We ran an optimally tuned hybrid (PBE-based, with a spin-orbit correction) on BeCu2SiS4 in I-42m and found that its calculated E_g,dir − E_g,fund (OT hybrid functional) is 0.13 eV.